Computed values

exchange reaction ScBr3(g) + SiH2Cl2(g) → ScHBr2(g) + SiHBrCl2(g) / CCSD(T)//ωB97X-D3(BJ) (remark: not checked against measurements) / enthalpy of reaction at 298 K: 141.5 kJ mol⁻¹
zircon-type ZrSiO4, P_Si-N_O pair, charge -1, spin 1/2, about C1 symmetry, nucleus: P with 3 O at 1.55 to 1.57 Å and 1 N at 1.56 Å, part of the defect, 3.68 Å from the atom with the most spin / r2SCAN on HSE06 geometries (remark: this charge is never the stable one) / spin-up minus spin-down electron count in the atom's Voronoi cell: 0.008 electrons
Pt at the Cu/SiO2 coincidence phase boundary, (111) plane of Cu against the O-terminated (0001) plane of α-quartz SiO2, lowest-energy site, one solute atom per 0.66 nm², 4:1 surface unit cell match, twist angle 0°, SiO2 strain 2.8% and 2.8% / DFT-r2SCAN (remark: an idealized interface, with no sites tried inside the SiO2) / minimum Pt-Cu distance from the solute: 2.52 Å / Q_Bader(Pt solute): -0.71 e / volume of the Voronoi polyhedron around the Pt solute: 12.1 Å³
intermetallic CuPd [No. 221], fully relaxed (110)[1-11] shear deformation / DFT-r2SCAN (remark: so low a stress is rough, and there may be a later peak; past the first instability in r2SCAN) / true shear stress at a shear strain of 12.2%: 1.34 GPa / true shear stress at a shear strain of 14%: 0.91 GPa
amorphous gallium-zinc oxide (1:5 Ga:Zn), O atom (bonded to 4 Zn at 1.94 to 1.98 Å), defect-free, melt-quenched sample 4 / r2SCAN with semicore states (remark: such values missed their lab check; a learned potential made the glass) / ¹⁷O NMR quadrupolar coupling parameter C_Q: -1.84 MHz
am-Ga2O3, O atom (bonded to 3 Ga; 3.72 Å from the defect) at an O vacancy (charge +2; the missing O was bonded to 3 Ga; nearest metals Ga at 1.9 Å, Ga at 1.9 Å, Ga at 2.0 Å, Ga at 3.1 Å and Ga at 3.2 Å) / LAK on r2SCAN geometries (remark: such values missed their lab check; a learned potential made the glass) / ¹⁷O NMR quadrupolar coupling parameter C_Q: 3.92 MHz
α-cristobalite SiO2(101) with OSiMe3 and OH coverages of 2.4 and 2.4 nm⁻², surface C atom (bonded to 3 H, and to Si of the adsorbate; 1.1 Å below the adsorbate-free surface's top heavy atom) beside reacted SiCl2 (turned into CH3Cl2Si (with CH3 from the slab, on Si)), coverage = 0.61/nm2 / r2SCAN ΔSCF on r2SCAN+rVV10 geometries (remark: its lab check passed, but had no case like this; one of several forms of this termination; other products may be lower) / C 1s core-level binding energy (CLBE, from the surface's pre-adsorption vacuum level, aligned to one measured peak): 288.98 eV
pre-reactive complex for the protonolysis reaction In(NH2)Cl2 + NH3 → In(NH2)2Cl + HCl in the gas phase, S = 0 / PW6B95-D3(BJ)//ωB97X-D3(BJ) (remark: not checked against measurements) / enthalpy relative to the separated reactants at 298 K: -97.1 kJ mol⁻¹
c-indium sesquioxide, Pd_In, on In bonded to 6 O at 2.18 Å on average, magnetization 0 μB per cell at charge +1 and 1 μB per cell at charge 0 / DFT-r2SCAN (remark: one charge would lose its carrier to a band; from an extrapolated curve; such barriers missed their lab check, and real ones can be far lower) / Marcus-theory energy barrier to electron capture, initial charge +1: 0.30 eV
bond-breaking step that turns adsorbed HfBr4 into adsorbed HfBr3 plus bromine adatom on Hf/N-terminated HfN(100) / harmonic transition-state theory on RPBE//rev-vdW-DF2 / log₁₀ of the forward rate constant kf (s⁻¹) at 200 °C: 3.2 / log₁₀ of the forward rate constant kf (s⁻¹) at 300 °C: 4.9 / log₁₀ of the forward rate constant kf (s⁻¹) at 400 °C: 6.1 / log10 kb (s⁻¹ per site, unit coverages) at 300 °C: 7.3 / log₁₀ of the surface reaction probability per collision from the gas phase at 300 °C: 0.0
regular Si–O bond near the SiO2/Si0.5Ge0.5(001) interface, with the Si0.5Ge0.5 strained to Si, 0.8 Å into the amorphous SiO2 from interface 1, total charge 0, reaction: among the atoms of Si-O + H2O, a step that breaks O-H and forms Si-O, Si-O and O-H / RPBE + transition-state theory with a kT/h prefactor (remark: one path at one site in one model; a more direct path may be much lower; not checked against measurements) / decadic logarithm of the forward rate constant in 1/s, corrected for zero-point energy, at 125 °C: -12.7 / decadic logarithm of the forward rate constant in 1/s, corrected for zero-point energy, at 400 °C: -2.0 / log10 kr (s⁻¹, ZPE-corrected, T = 125 °C): 4.3 / log10 kr (s⁻¹, ZPE-corrected, T = 400 °C): 8.0
substitutional P on the Si site with added H near the Si4O5N2/Si(001) interface, at a depth of 1.0 Å in the Si from interface 1 / DFT-r2SCAN (remark: one site in one model; not checked against measurements) / binding energy referenced to interstitial hydrogen 5.5 Å inside the silicon (positive when bound, Fermi level at the silicon valence band edge): 0.74 eV / binding energy Eb vs. H_i located 5.5 Å into the Si (EF at mid-gap of Si, positive = bound): 1.50 eV / energy cost of moving the bound H to an interstitial site 5.5 Å into the Si when the Fermi level lies at the Si conduction band minimum (CBM): 1.95 eV
first transition state in the aqueous cleavage of the Si-H bond of SiH2(OH)-H by F⁻, 3 further explicit waters, etchant at 1 mol/L, associative path; at this point: Si-F forms / B3LYP-D4/C-PCM / d(Si–H) for the bond to the leaving group: 1.512 Å / imaginary-mode frequency νi (magnitude): 95 cm⁻¹ / length of the partially formed Si-F bond: 2.228 Å / ∠(incoming group···central atom–leaving group): 179 deg
amorphous In-Ga oxide (In:Ga = 2:1), O atom (bonded to 1 In and 2 Ga; 2.83 Å from the defect) at an O vacancy holding one H (charge +1; as H on metal; the missing O was bonded to 3 In and 1 Ga; nearest metals In at 2.2 Å, In at 2.2 Å, In at 2.2 Å, Ga at 2.3 Å and Ga at 4.0 Å) / LAK on r2SCAN geometries (remark: such values missed their lab check; a learned potential made the glass) / ¹⁷O NMR quadrupolar coupling parameter C_Q: 4.46 MHz
reactant complex of the gas-phase oxidative addition CuCp + H2O → CuHCp(OH), S = 0 / PBE0-D3(BJ)//ωB97X-D3(BJ) (remark: not checked against measurements) / enthalpy relative to the separated reactants at 298 K: -78.2 kJ mol⁻¹
H_i near the HfO2/GaN(0001) interface, 4.6 Å into amorphous HfO2 from interface 2, N face (000-1) of GaN against HfO2, bonded to 1 O at charge +1 and to 3 Hf at charge -1 / TASK (remark: one site in one model; a metastable level in HSE06; the H stays a proton, with its electrons on the stack's own atoms; the same calculation in HSE06 missed its lab check) / Et − Ev (0/-1), GaN: 0.98 eV